Calculated properties

## amorphous In-Zn-O with In:Zn = 2:1, O atom (bonded to 1 In and 3 Zn; 3.22 Å from the defect) at an O vacancy (charge +2; the missing O was bonded to 3 In and 1 Zn; nearest metals In at 2.1 Å, In at 2.2 Å, Zn at 2.3 Å, In at 2.7 Å and Zn at 3.2 Å)
r2SCAN meta-GGA results
remark: such values missed their lab check; a learned potential made the glass; includes a lasting rearrangement of the glass; the sign means little, as η is near 1
quadrupole coupling C_Q of ¹⁷O: -2.12 MHz
field-gradient asymmetry η: 0.97

## Si–Si oxidation by HO2⁻(aq) in silicon modeled as the Si(OH)3-SiH3 cluster, stepwise oxidation mechanism, 4 additional explicit waters, etchant concentration 1 mol/L
ωB97M-V/C-PCM//B3LYP-D4 results
remark: this method missed its lab check
Gibbs energy barrier at 25 °C (largest rise from the reactants or any minimum reached first): 45.6 kJ/mol
log10 of the Eyring rate per bond in s⁻¹ (25 °C, 1 mol/L of etchant): 4.8

## HNEt2 adsorbed on bare NiAl(110), molecular adsorption, coverage 1.08 nm⁻²
rev-vdW-DF2 results
shortest bond from adsorbate N to surface Al: 2.13 Å

## amorphous indium gallium zinc oxide with an atomic ratio of In:Ga:Zn = 4:1:1, O atom (bonded to 2 In and 1 Zn; to 3 In and 1 Zn without the defect; 3.65 Å from the defect) at interstitial H (charge -1; as a hydroxyl; nearest metals Ga at 2.4 Å, In at 2.6 Å, In at 2.7 Å, In at 2.8 Å and In at 3.2 Å)
HSE06 on r2SCAN geometries results
remark: such values missed their lab check; a learned potential made the glass; metals trap two of the electrons, and in HSE06 such forms are almost never as stable as charge +1; includes a lasting rearrangement of the glass
quadrupole coupling C_Q of ¹⁷O: 2.81 MHz

## CH2CHCCH* + O* -> CHCHCCH* + OH* on Ru (10-15)
RPBE//rev-vdW-DF2 results
activation barrier from the separately adsorbed reactants: 1.63 eV

## shorted NbN/Hf0.5Zr0.5O2/NbN ferroelectric capacitor (Pca21 film, all layers (001)-oriented), t_FE = 8 cation layers, ordered cations, B1-NbN strained to the FE lattice, abrupt monodomain model, P vs. cubic fluorite
PBEsol with a finer k-mesh on r2SCAN+rVV10 geometries results
remark: the same calculation in HSE06 missed its lab check; the electrode is strained by up to 6.6%; the film became distorted at an interface
electron barrier (interface that the polarization points away from): 1.83 eV
electron barrier (interface that the polarization points toward): 1.10 eV
hole barrier (interface that the polarization points away from): 2.20 eV
hole barrier (interface that the polarization points toward): 2.93 eV

## gaseous Mo(CO)4(SMe2)⁻, doublet, anion of: tetracarbonyl(dimethyl sulfide)molybdenum
ωB97X-D3(BJ) results
Hirshfeld charge on the Mo atom: 0.07 e
least positive Hirshfeld charge on one carbonyl ligand: -0.32 e
most positive Hirshfeld charge on one carbonyl ligand: -0.27 e
Hirshfeld charge on the dimethyl sulfide ligand: 0.10 e
Hirshfeld spin population on the Mo atom: 0.37
lowest Hirshfeld spin population on one carbonyl ligand: -0.03

## free pair of neutral rubidium and silver atoms, for the lowest-energy unrestricted determinant found
scalar-relativistic PBE0 results
remark: unlike r2SCAN's
net number of unpaired spins (0.45 Å apart): 2
net number of unpaired spins (0.7 Å apart): 0.00